Crystal & Case & Functional & Remark & Result \\
\hline
bare MgO(100) & surface Mg atom (bonded to 5 O, and to O of the adsorbate; 0.1 Å above the adsorbate-free surface's top heavy atom) beside intact adsorbed iPrOH, coverage 0.71 per nm² & r²SCAN ΔSCF on r²SCAN+rVV10 geometries & - & core-level Mg 2p3/2 binding-energy shift (relative to the substrate's own line) 0.54 eV; initial-state part of the Mg 2p3/2 shift (relative to the substrate's own line) 0.33 eV; final-state (screening) part of the Mg 2p3/2 shift (relative to the substrate's own line) 0.21 eV \\
pristine GaN (10$\bar{1}$0) facet & Mg atom (bonded to 4 C, and to 2 N of the surface) of intact adsorbed MgCp2, coverage 1.01 per nm² & PBEsol ΔSCF on r²SCAN+rVV10 geometries & not checked against measurements; partly dissociated, with a bond stretched by over 18% & core-level Mg 2p3/2 binding-energy shift (relative to Mg bonded to 10 C in gaseous MgCp2) -0.85 eV \\